Calculated properties

rev-vdW-DF2//r²SCAN+rVV10 predicts that the reaction O-H* + MgCp2 → O-Mg(C5H5)* + CpH (first ligand exchange) on alpha-cristobalite SiO2 (101) surface, single silanol coverage 4.9 /nm² (1.63 nm² supercell) (remark: r2SCAN+rVV10 missed its lab check on barriers) has an activation energy from the adsorbed state of 0.30 eV, an energy of the transition state above the separated reactants of -0.43 eV, a reverse activation energy from the adsorbed products of 0.55 eV and an energetic span of the reaction path, desorption included (largest rise from any state to a later one) of 0.58 eV.